| Compound | Space group | Case | Theory | V/N [Å³/atom] |
|---|---|---|---|---|
| PtAu5 | P-62m | -2% uniaxial strain along [1-100] | PBEsol | 16.6 |
| orthorhombic LuScSi₂ | Amm2, No. 38 | - | r2SCAN+D3(BJ) | 18.7 |